{"compound": "Sr3YZn4", "space_group": "P4/mmm, no. 123", "system": "(1 1 0) surface, t_film = 13.2 Å", "method": "r2SCAN meta-GGA", "workfunction [eV]": 3.0}
{"compound": "AuGeP2", "space_group": "I-42d, no. 122", "system": "(1 1 0) surface, t_film = 5.9 Å", "method": "r²SCAN+SOC", "workfunction [eV]": 5.2}